Simulation summary

1. IrAsS4 (space group C2/m): HSE06+SOC intrinsic carrier density at 600 K 9.1e+15 per cm³, intrinsic carrier density at 900 K 4e+17 per cm³
2. In3 Sc3 Se8 Zr1 (space group R$\bar{3}$m, #166): r2SCAN+rVV10 vibrational Helmholtz energy A$_{vib}$ at 50 K 23 meV/atom, vibrational Helmholtz energy A$_{vib}$ at 100 K 17 meV/atom, vibrational Helmholtz energy A$_{vib}$ at 200 K -8 meV/atom, vibrational Helmholtz energy A$_{vib}$ at 298 K -45 meV/atom, vibrational Helmholtz energy A$_{vib}$ at 600 K -202 meV/atom, vibrational Helmholtz energy A$_{vib}$ at 1000 K -469 meV/atom